Simulation summary

Compound & System & Theory & Mean length of the bonds involved in the stretch [Å] \\
\hline
OH-terminated α-cristobalite SiO₂(101) with 4.9 single Si-OH groups per nm² & band of the O-H stretch of weakly hydrogen-bonded OH bonded to Si (the lower in wavenumber of 2 such; one mode per cell) at the reacting site before the step O-H* + SiH2I2 → O-SiH2I* + HI, 1.6 nm² cell & PBEsol & 0.984 \\